{"formula": "Al4Si3O12", "sg": "Cmcm", "xc": "r²SCANh", "net magnetization [Bohr magnetons per atom]": 0.0}
{"formula": "Zn2Cd3HgTe2Se4 (100) surface", "sg": "P-4m2", "xc": "r²SCAN+rVV10", "surface energy γ [J m⁻²]": 0.4}
{"formula": "Pd2Y3", "sg": "R-3", "xc": "r²SCAN", "ΔEf [eV atom⁻¹]": -0.7}
{"formula": "Sn4Sc4Ag5Li7O20", "sg": "C2/m", "xc": "r²SCAN+rVV10", "ΔEf [eV atom⁻¹]": -2.2}
{"formula": "Ba4Cu3O9C", "sg": "Imm2", "case": "ion: O, by: vacancy, directions: 3", "xc": "a search for hops corrected in HSE06 (with a learned potential, which alone relaxed some or all structures)", "V_O diffusion barrier E_mig for transport in all three directions at the HSE06 level [eV]": 0.68}
{"formula": "GaInSbAs", "sg": "Pca21", "xc": "HSE06", "calculated Eg^dir [eV]": 0.52, "density ρ [g/cc]": 5.57}
{"formula": "BiLiNaKO4", "sg": "P2/c", "case": "against: water", "xc": "G0W0@r²SCAN", "calculated G0W0 band gap [eV]": 3.48}
{"formula": "PtLaGe", "sg": "P63/mmc", "experiment": "PtLaGe (tI12 (LaPtSi type), I41md): band gap = 0 eV (a metal, no gap)", "xc": "r²SCAN", "calculated bandgap energy [eV]": 0.0}